Simulation summary

ordered AlIn0.5Ga0.5O3 (R3) by DFT (PBE) → energy of mixing from In3GaO6 and Al3GaO6 in the R3 structure 35.46 meV/atom